Simulation summary

According to HSE, the C_Si–C_i pair in diamond cubic Si in Fd-3m (charge 0, spin 1, about D2d symmetry, nucleus: Si with 4 Si at 2.35 Å, 3.43 Å from the atom with the most spin, mean of 8 alike) (remark: the isotropic part lacks core polarization) has an A_iso(²⁹Si) of -17.9 MHz and an anisotropic ²⁹Si hyperfine constant b (A∥ = a + 2b) of -2.24 MHz.
At the r2SCAN on r2SCAN+rVV10 geometries level, La substituting for Hf paired with an O vacancy at the 180° domain wall on (100) in polar orthorhombic (Pca2₁) Hf0.5Zr0.5O2 (with the tetragonal pattern reversed and the polar layers in register, cations ordered in planes that alternate along c, charge +1, defect at (0, 0, 0) and (0.25, -0.25, -0.25) of the non-polar parent's cell, 3-fold O site, one defect per 51 Å² of wall) (remark: not checked against measurements; the defect partly reverses its neighbours; the defect changes its form as the wall passes; a layer can be half reversed, so the wall's places are only nominal; the wall doesn't stay at some places; the wall slides freely from some places; uncorrected for its images' field, which can attract the wall) shows a binding energy of the defect to the domain wall, positive for attraction of 0.872 eV.
According to PBE0-D3(BJ) on r2SCAN+rVV10 geometries, one Kr atom in SiO2 (amorphous, Si:OH = 6:1, model formula Si36O75H6) (at one cell's lowest site, centred 3.26 Å from the nearest atom of the undisturbed glass, closest contact Kr to O 3.29 Å) (remark: not checked against measurements; the glass is a bond-switching model) has an E_sol (vs. free gas, < 0 if bound) of -0.29 eV.
According to r²SCAN, chlorine incorporated in place of oxygen in an amorphous In-Zn-O network (In-to-Zn ratio of 1 to 1) (at an O site originally bonded to In at 2.08 Å, In at 2.12 Å, In at 2.15 Å) (remark: a learned potential made the glass; not checked against measurements; one site in one model; may include the glass's own relaxation; includes a lasting rearrangement of the glass; in a larger cell the conduction band may take its electrons) has a (+1/-1) defect level below the bottom of the conduction band of -0.73 eV.
At the B2GP-PLYP-D3(BJ)//ωB97X-D3(BJ) level, the gas-phase ion-pair formation e⁻ + Ga(Me-amd) → Ga⁺ + Me-amd⁻ + e⁻ (Me-amd: N,N'-dimethylacetamidinato) (remark: not checked against measurements) shows a thermochemical threshold at 0 K of 8.00 eV.
According to GGA-PBEsol, Ti(0001)-supported Ta4 cluster (lowest form found, unreacted with the surface) (remark: the same calculation in r2SCAN+rVV10 missed its lab check; the program warned about an electronic state; the slab's magnetism may be an artefact) has a binding energy per atom relative to isolated adatoms (positive = bound) of 1.08 eV, an energy required to detach a single atom from the cluster onto the bare surface as an isolated adatom of 1.14 eV, an energy per atom above the bulk-metal reference of 0.99 eV, a per-atom atomization energy of the supported cluster, to free atoms and the bare surface of 7.95 eV and an E_2 + E_2 − E_N (adsorbed clusters, N the total number of atoms) of 1.86 eV.
At the harmonic transition-state theory on RPBE//rev-vdW-DF2 level, the reaction RhO(EtCp)* → Rh(EtCp)* + O* on Rh(111) shows a log10(k_1/s⁻¹), forward step, T = 200 °C of 11.7, a log10(k_1/s⁻¹), forward step, T = 300 °C of 11.9, a log10(k_1/s⁻¹), forward step, T = 400 °C of 12.1 and a 300 °C reverse rate constant per site at unit coverages, log10(k/s⁻¹) of 8.7.
At the B3LYP-D4/C-PCM level, the rupture of the silicon-silicon bond in SiH(OSiH3)(SiH3)-SiH3 (a molecular model of native oxide on Si) on attack by the HF2⁻ ion in water (3 further explicit waters, etchant at 1 mol/L, associative path) (remark: this method missed its lab check; rough, as its top isn't a saddle) shows a G(top) − G(bottom) at 25 °C for the two points that set the ωB97M-V barrier of 84.0 kJ mol⁻¹.
According to HSE06 on r2SCAN geometries, the Frank partial of vacancy type in BAs in F-43m (Burgers vector 1/3⟨111⟩, line along ⟨110⟩, fault plane (111), core structure: 5/7 ring, with every atom fourfold, dipole array with cores 14 Å apart) (remark: the same calculation in r2SCAN missed its lab check; the cell has little or no gap, so it may not be converged; an electronic state is unsure; the structures' cores lie at unlike spacings) has a core energy relative to the lowest-energy core structure in r2SCAN, average of the As and B cores of 0.398 eV/Å.
At the LAK on r2SCAN geometries level, an O atom (bonded to 2 Ga and 1 Zn; 2.93 Å from the defect) at interstitial H (charge -1; as H on metal; nearest metals Ga at 1.5 Å, Zn at 2.6 Å, Ga at 3.0 Å, Ga at 3.0 Å and Ga at 3.1 Å) in non-crystalline In–Ga–Zn oxide with [In]:[Ga]:[Zn] = 1:3:2 (remark: such values missed their lab check; a learned potential made the glass; usually not the lowest form at this charge) shows a ¹⁷O quadrupole coupling C_Q (eQV_zz/h) of 4.50 MHz.
According to LAK ΔSCF on r2SCAN geometries, an In atom (neighbours O at 2.12, 2.14, 2.17, 2.27, 2.33 and 2.41 Å; nearest metal Zn at 3.02 Å) in non-crystalline In–Ga–Zn oxide with [In]:[Ga]:[Zn] = 5:1:6 (defect-free, quenched sample 4) (remark: not checked against measurements; a learned potential made the glass) has a ΔE_B(In 3d) with respect to the pristine-film In average of 0.06 eV.
At the r²SCAN level, nitrogen incorporated in place of oxygen in an amorphous Ga-Zn-O network (Ga-to-Zn ratio of 1 to 5) (remark: a learned potential made the glass; not checked against measurements, and a related check on crystals missed) shows a site-to-site standard deviation of the +1/-1 thermodynamic transition level of 0.33 eV and a standard deviation of ε(+1/-1) − E_VBM across sites of 0.35 eV.
According to r2SCAN+rVV10, the reaction OH(surface) + 1/2 Cl2(g) → Cl(surface) + 1/2 O2(g) + 1/2 H2(g) on Si0.5Ge0.5(100), with OH on each dimer's Si and H on its Ge, on alternate sides of the row, after replacing 2.4 OH per nm² by Cl (1.23 nm² cell) (remark: this method missed its lab check on metals; one random arrangement of the alloy) has a mean reaction energy between zero coverage and this coverage of 1.30 eV.
According to DFT-LDA, polar orthorhombic (Pca2_1) HfO2, La on 6.25% of cation sites, Gd on 6.25% of cation sites, compensating O vacancies on 3.12% of O sites (stress-free, one quasi-random Hf28La2Gd2O62 cell) has an ε_r^S (static, mean) of 24.4, a static dielectric constant along the long a axis at fixed strain of 20.3, a static dielectric constant along b at fixed strain of 24.3 and a static dielectric constant along the polar c axis at fixed strain of 28.5.
According to HISS + transition-state theory with r2SCAN prefactors, V_O in a-In2O3 (180-atom sample no. 7) (remark: a learned potential made the glass; not checked against measurements; the highest saddle's energy is only estimated; corrected for the glass's own relaxation) has an effective activation energy of defect diffusion, charge state +2, 100 to 400 °C of 1.64 eV and a log10 of the diffusion prefactor in cm²/s (charge +2, 100 to 400 °C) of -0.5.
According to rev-vdW-DF2, CHCHCHCHCHC on N/Ti-terminated TiN(100) has a Bader net charge Q_ads of -0.84 e, a ΔΦ upon adsorption (1 adsorbate per 1.07 nm²) of 0.53 eV and a top harmonic vibrational frequency of the adsorbed species of 3038 cm-1.
According to optB88-vdW//rev-vdW-DF2, the surface step AlH2(N(CH3)2)* → AlH2* + N(CH3)2* on the Al/Sc-terminated Al3Sc(111) surface (remark: the same calculation in rev-vdW-DF2 missed its lab check) has an energy barrier for the surface reaction from the adsorbed initial state of 0.77 eV and a TS energy vs. gas-phase reactant of -1.30 eV.
According to r²SCAN, an O atom (bonded to 1 In and 2 Ga; 2.82 Å from the defect) at interstitial H (charge -1; as a hydroxyl; nearest metals Ga at 2.4 Å, Ga at 2.5 Å, In at 2.7 Å, In at 2.7 Å and Ga at 2.7 Å) in amorphous InGaO_x (In/Ga = 1/1) (remark: not checked against measurements; a learned potential made the glass; metals trap two of the electrons, and in HSE06 such forms are almost never as stable as charge +1; includes a lasting rearrangement of the glass; without the cell's charged background, about 0.2 eV higher per unit of positive charge; with the core hole its sign may differ) has a ΔE_B(O 1s, initial state) with respect to the pristine-film O average of -0.01 eV and an initial-state oxygen 1s core-electron binding energy minus that of the same atom without the defect of 0.03 eV.
At the r2SCAN+rVV10 level, a Rh atom (bonded to 6 O) of gaseous tris(acetylacetonato)rhodium (Rh(acac)3) (isolated molecule) shows a r(Rh-O) of 2.00 Å.
According to r2SCAN+rVV10, polar orthorhombic (Pca21) HfO2 with In on 18.8% of the cation sites and compensating vacancies on 4.69% of the O sites (stress-free, one quasi-random Hf26In6O61 cell, uniform polarization reversal with the polar and spacer layers swapping roles) has a transition-state cell volume normalized per cation site of 33.54 Å3 and a calculated band gap (at the transition state) of 3.36 eV.
At the r2SCAN + harmonic transition-state theory level, a Si-centred dangling bond with mixed Si₂O back-bonding near SiO2 on Si-strained Si0.75Ge0.25(001) (0.7 Å into the Si0.75Ge0.25 from interface 2, total charge 0, reaction: Si-H → bare Si + H in a nearby bond) (remark: one path at one site in one model; only H's modes are counted; no tunnelling; the same calculation in HSE06 missed its lab check) shows a ratio of forward rate constants for H and D, k_f(H)/k_f(D), at 125 °C of 2.0, a ratio of forward rate constants for H and D, k_f(H)/k_f(D), at 400 °C of 1.7, a KIE (k_H/k_D) of the reverse reaction at 125 °C of 1.6 and a KIE (k_H/k_D) of the reverse reaction at 400 °C of 1.5.
According to PBEsol ΔSCF on r2SCAN geometries, C on Si's site next to O on N's site in beta-Si3N4 in P63/m (charge +1, on the N site with 3 Si at 1.73 Å, atom: O with 2 Si at 1.64 to 1.65 Å, part of the defect) (remark: such values missed their lab check) has an O 1s core-level binding energy shift relative to substitutional O on the N site in charge state +1 of -1.91 eV.
According to r2SCAN+rVV10, co-substituted orthorhombic Hf0.5Zr0.5O2 (space group Pbcn, No. 60) with 12.5% Nb occupancy of the cation sites and 6.25% N occupancy of the anion sites (stress-free, one quasi-random Hf14Zr14Nb4O60N4 cell) has an effective coordination of Nb atoms of 5.2, a mean bond length of niobium atoms of 1.991 Å, an effective coordination of Hf atoms of 5.8, a mean bond length of hafnium atoms of 2.082 Å, an effective coordination of Zr atoms of 5.8 and a mean bond length of zirconium atoms of 2.097 Å.
According to r2SCAN ΔSCF, a Ga atom (neighbours O at 1.85, 1.85 and 1.89 Å; H at 1.65 Å; nearest metal In at 3.33 Å; 1.65 Å from the defect) at an O vacancy holding one H (charge -1; as H on metal; the missing O was bonded to 2 In and 1 Ga; nearest metals In at 2.0 Å, In at 2.0 Å, In at 3.4 Å, In at 3.4 Å and In at 3.5 Å) in amorphous In-Ga oxide (In:Ga = 3:1) (remark: not checked against measurements; a learned potential made the glass; metals trap two of the electrons, and in HSE06 such forms are almost never as stable as charge +1; without the cell's charged background, about 0.2 eV higher per unit of positive charge) has a ΔE_B(Ga 2p) with respect to the pristine-film Ga average of -0.01 eV.
According to RPBE//rev-vdW-DF2, B adatom on Cu(111) (remark: the same calculation in rev-vdW-DF2 missed its lab check) has a formation energy referenced to gas-phase BH3 and H2 of 1.16 eV.
At the binary-encounter-Bethe (BEB) theory on Hartree-Fock orbitals with an ωB97M-V threshold level, gaseous MgCl(OMe) (name: chloro(methoxo)magnesium) (remark: not checked against measurements) shows a 70 eV total electron ionisation (EI) cross-section of 10.5 Å², a 100 eV total electron ionisation (EI) cross-section of 10.1 Å², a 200 eV total electron ionisation (EI) cross-section of 7.93 Å², a 500 eV total electron ionisation (EI) cross-section of 4.61 Å² and a 1000 eV total electron ionisation (EI) cross-section of 2.78 Å².
According to r²SCAN, an In atom (bonded to 5 O; 3.15 Å from the defect) at an O vacancy holding one H (charge -1; as H on metal; the missing O was bonded to 3 In; nearest metals In at 1.9 Å, In at 2.0 Å, In at 2.4 Å, In at 2.7 Å and Zn at 4.0 Å) in amorphous InZnO_x (In/Zn = 5/1) (remark: such values missed their lab check, which had only other elements; a learned potential made the glass; the structure isn't a minimum in HSE06; it may ionize in a larger cell; metals trap two of the electrons, and in HSE06 such forms are almost never as stable as charge +1) has a ¹¹⁵In quadrupolar coupling constant C_Q of 316 MHz and an asymmetry parameter η of the electric field gradient tensor of 0.82.
According to r2SCAN+rVV10, the reaction MoCp2H2 → MoC10H10* + H* + H* (in which further bonds part too; MoCp2H2 = bis(cyclopentadienyl)dihydridomolybdenum) on W (110), bare (1.13 nm² cell) (remark: not checked against measurements; other bonds change too; the path is probably at a poor site) has a reaction energy to the adsorbed products, relative to the separated reactants of -4.50 eV.
According to PBE0-D3(BJ)//ωB97X-D3(BJ), the gas-phase dissociative ionization e⁻ + CF2BrI → CF2I⁺ + Br + 2 e⁻ has a thermochemical threshold at 0 K of 10.76 eV.
According to RPBE//r2SCAN+rVV10, the reaction HCl(g) → Cl* + H* (dissociative adsorption; Cl goes to the Ga adatom and H to the N rest atom) at an adatom and the nearest rest atom (bare Ga and bare N) on clean GaN(000-1) with a 2×2 Ga-adatom reconstruction (1.05 nm² cell) (remark: not checked against measurements) has a ΔE_rxn from the separated reactants to the product of -3.42 eV.
At the LAK on r2SCAN geometries level, an H atom (neighbours Ga at 1.64 Å (which has 3 O), In at 2.11 Å (5 O); nearest O at 2.73 and 2.76 Å) at an O vacancy holding two H (charge 0; as two H on metals; the missing O was bonded to 3 In and 1 Ga; nearest metals Ga at 1.9 Å, In at 2.3 Å, In at 2.4 Å, In at 2.8 Å and In at 3.6 Å) in low-density amorphous InGaZnO4 (5.53 g/cm³) (remark: such values missed their lab check, which had only other elements; a learned potential made the glass; includes a lasting rearrangement of the glass) shows an electric quadrupole coupling constant C_Q of the ²H nucleus of 0.065 MHz and an asymmetry parameter η of the electric field gradient tensor of 0.32.
According to RPBE on r2SCAN geometries, vacancy-mediated Fe diffusion in RuAl in Pm-3m (on Al's site, paired with a vacancy of Al) (remark: not checked against measurements; activation energies built on it missed their lab check) has an activation energy for migration in three dimensions of 3.56 eV and a highest saddle-point energy for solute jumps, relative to the most stable solute–vacancy pair of 3.56 eV.